DFT results

hexagonal Sn₂Al₃RuSc₃ (space group P6̄2m, no. 189) by HSE06 → computed band gap 0.00 eV
monoclinic BiSb₃S₂Se₄ (space group Pm, no. 6) by r2SCAN+D3(BJ) → computed band gap 0.66 eV
monoclinic GaIn₇Se₅S₃ (space group Pm, no. 6), 2D form, layer count 2 by BEEF-vdW → computed band gap 1.23 eV
rhombohedral TlAsTe₂ (space group R3m, no. 160) by HSE03 → computed band gap 0.62 eV [measured: TlAsTe2 (amorphous): optical gap 0.62 eV (300 K)]
monoclinic Ti₂Te₃ (space group C2/m, no. 12), (100) surface, slab thickness = 12.0 Å by r2SCAN+SOC → computed band gap 0.00 eV
hexagonal Ag₃Pd (space group P6₃/mmc, no. 194) by HSE06 → computed band gap 0.00 eV
trigonal BiSnIn₂Au (space group P3m1, no. 156), (112̄0) surface, slab thickness = 9.0 Å by TM → computed band gap 0.00 eV
monoclinic NiRb₄O₄ (space group C2/m, no. 12), (010) surface, slab thickness = 6.3 Å by HSE06 → computed band gap 1.56 eV
monoclinic Ag₂SbF₈ (space group C2/m, no. 12) by HSE06 → computed band gap 0.00 eV
monoclinic WMg₄Te₃O₁₆ (space group C2, no. 5) by RS-DDH → computed band gap 5.08 eV
FrNa2SbS4 (space group I-42m) by HSE06 → computed band gap 3.45 eV
tetragonal GaAgMg₂S₄ (space group I4̄2m, no. 121), (100) surface, slab thickness = 14.2 Å by LDA → computed band gap 1.35 eV